First-principles data

## Ta3NbV2C3 (Cm), neutral vanadium self-interstitial, 27-atom cell, from the pure elements
PET-OMat-S (machine-learned potential) results
E_form: 4.17 eV

## MgIn2GeO6 (R3), neutral vacant Mg site, 40-atom cell, from the pure elements
DFT (LDA) results
remark: doubtful: it includes the strain energy of another functional's geometry
E_form: 9.37 eV